ferroelectric orthorhombic hafnium dioxide, Ar in an interstitial position by HSE (remark: further charges may be stable) -> ε(4+/3+) − E_v 0.44 eV, E_c − ε(4+/3+) 5.64 eV, ε(3+/2+) − E_v 0.85 eV, E_c − ε(3+/2+) 5.24 eV, ε(2+/0) − E_v 1.44 eV, E_c − ε(2+/0) 4.65 eV
orthorhombic TlCuThSe3 (Cmcm, #63), Cu vacancy by r2SCAN+rVV10 with HSE06 band edges -> ε(0/−) − E_v 0.03 eV, E_c − ε(0/−) 2.23 eV